Simulation summary

Formula  Symmetry  Case  Theory  Magnetic moment [Bohr magnetons per atom]
Mn5ZnGa4  P4/mmm, No. 123  -  DFT (PBEsol)  1.22
Ni5Ge  Cmmm, No. 65  (010) surface, 10.4 Å film  DFT (PBEsol)  0.17